Calculated properties

Crystal, Space group, Method, Result
Au12Ge, Im-3, r2SCAN, average net Bader charge per Au atom -0.05 e; average net Bader charge per Ge atom 0.59 e
tetragonal Fe2 Ga1 Ti3, #123, r2SCAN, average net Bader charge per Ti atom 1.19 e; average net Bader charge per Fe atom -1.24 e; average net Bader charge per Ga atom -1.08 e
orthorhombic Bi1 Nb1 O4, #36, r2SCAN, average net Bader charge per Bi atom 2.02 e; average net Bader charge per Nb atom 2.89 e; average net Bader charge per O atom -1.23 e
tetragonal B2 Fe5 Sc2 V1, #127, r2SCAN, average net Bader charge per Sc atom 1.50 e; average net Bader charge per V atom 0.72 e; average net Bader charge per Fe atom -0.37 e; average net Bader charge per B atom -0.94 e
orthorhombic Nb5 Pt1 Ta6, #71, r2SCAN, average net Bader charge per Ta atom 0.21 e; average net Bader charge per Nb atom 0.13 e; average net Bader charge per Pt atom -1.92 e
C14H10, P21, r2SCAN+rVV10, average net Bader charge per C atom -0.04 e; average net Bader charge per H atom 0.05 e
C17H15BrO3S, P-1, r2SCAN+rVV10, average net Bader charge per C atom 0.02 e; average net Bader charge per H atom 0.06 e; average net Bader charge per O atom -1.30 e; average net Bader charge per S atom 2.70 e; average net Bader charge per Br atom -0.11 e
Ru2Rh, C2/m, r2SCAN, average net Bader charge per Ru atom 0.08 e; average net Bader charge per Rh atom -0.17 e
monoclinic H1 I1 K2 S1, #11, r2SCAN+rVV10, average net Bader charge per K atom 0.82 e; average net Bader charge per H atom -0.11 e; average net Bader charge per S atom -0.73 e; average net Bader charge per I atom -0.81 e
orthorhombic Au1 Cu1 La2, #26, r2SCAN, average net Bader charge per La atom 1.30 e; average net Bader charge per Cu atom -1.01 e; average net Bader charge per Au atom -1.58 e
orthorhombic Si1 Ti3, #59, r2SCAN, average net Bader charge per Ti atom 0.67 e; average net Bader charge per Si atom -2.01 e
monoclinic O4 Y2 Zn1, #12, r2SCAN, average net Bader charge per Y atom 2.22 e; average net Bader charge per Zn atom 1.21 e; average net Bader charge per O atom -1.41 e
rhombohedral Li1 Nb1 O24 P6 Ti3, #146, r2SCAN, average net Bader charge per Li atom 0.94 e; average net Bader charge per Ti atom 2.48 e; average net Bader charge per Nb atom 3.02 e; average net Bader charge per P atom 3.92 e; average net Bader charge per O atom -1.45 e
monoclinic ordered In₀.₅GaAl₀.₅Se₃, #15, r2SCAN+rVV10, average net Bader charge per In atom 1.28 e; average net Bader charge per Ga atom 1.11 e; average net Bader charge per Al atom 2.20 e; average net Bader charge per Se atom -0.95 e
Sr2CdTcO6, P-1, r2SCAN, average net Bader charge per Sr atom 1.64 e; average net Bader charge per Cd atom 1.34 e; average net Bader charge per Tc atom 2.54 e; average net Bader charge per O atom -1.19 e
orthorhombic Ir1 Ru1 V2, #38, r2SCAN, average net Bader charge per V atom 1.14 e; average net Bader charge per Ru atom -0.81 e; average net Bader charge per Ir atom -1.47 e
orthorhombic SiP2, Pbam, r2SCAN+rVV10, average net Bader charge per Si atom 1.97 e; average net Bader charge per P atom -0.99 e
cubic Be17 Os3, #204, r2SCAN, average net Bader charge per Os atom -7.81 e; average net Bader charge per Be atom 1.46 e
ErPt, Pnma, r2SCAN, average net Bader charge per Er atom 1.65 e; average net Bader charge per Pt atom -1.65 e
triclinic Ag2 H1 Na3 O14 P4, #2, r2SCAN, average net Bader charge per Na atom 0.90 e; average net Bader charge per Ag atom 1.11 e; average net Bader charge per H atom 0.67 e; average net Bader charge per P atom 3.86 e; average net Bader charge per O atom -1.50 e
triclinic C₉H₉N₃O₂, #2, r2SCAN+rVV10, average net Bader charge per C atom 0.17 e; average net Bader charge per H atom 0.08 e; average net Bader charge per O atom -0.51 e; average net Bader charge per N atom -0.41 e
orthorhombic Cs1 Cu1 Gd2 S4, #63, r2SCAN+rVV10, average net Bader charge per Cs atom 0.78 e; average net Bader charge per Gd atom 1.91 e; average net Bader charge per Cu atom 0.46 e; average net Bader charge per S atom -1.27 e
monoclinic Na2 Rb1 Te4, #15, r2SCAN+rVV10, average net Bader charge per Rb atom 0.80 e; average net Bader charge per Na atom 0.84 e; average net Bader charge per Te atom -0.62 e
trigonal ordered Hf₀.₅Ti₁.₅BiAs, #156, r2SCAN, average net Bader charge per Hf atom 1.56 e; average net Bader charge per Ti atom 1.35 e; average net Bader charge per Bi atom -1.07 e; average net Bader charge per As atom -1.73 e
FeRhSb6, C2/m, r2SCAN, average net Bader charge per Fe atom 0.07 e; average net Bader charge per Rh atom -0.61 e; average net Bader charge per Sb atom 0.09 e
trigonal Pt3 Sb2, #164, r2SCAN, average net Bader charge per Pt atom -0.58 e; average net Bader charge per Sb atom 0.87 e
monoclinic S3 Si1 Sr1, #12, r2SCAN, average net Bader charge per Sr atom 1.61 e; average net Bader charge per Si atom 2.70 e; average net Bader charge per S atom -1.44 e
Rb2CaHf3O8, R3m, r2SCAN, average net Bader charge per Rb atom 0.87 e; average net Bader charge per Ca atom 1.55 e; average net Bader charge per Hf atom 2.66 e; average net Bader charge per O atom -1.41 e
monoclinic Ba4 Pd4 Si3, #15, r2SCAN, average net Bader charge per Ba atom 1.21 e; average net Bader charge per Pd atom -1.07 e; average net Bader charge per Si atom -0.19 e
U3Si2C2, I4/mmm, r2SCAN, average net Bader charge per U atom 1.50 e; average net Bader charge per Si atom -0.18 e; average net Bader charge per C atom -2.07 e
Ca2HfTaN4, P2/m, r2SCAN, average net Bader charge per Ca atom 1.39 e; average net Bader charge per Hf atom 2.30 e; average net Bader charge per Ta atom 2.39 e; average net Bader charge per N atom -1.86 e
coronene (C₂₄H₁₂), -, r2SCAN+rVV10, average net Bader charge per C atom -0.02 e; average net Bader charge per H atom 0.05 e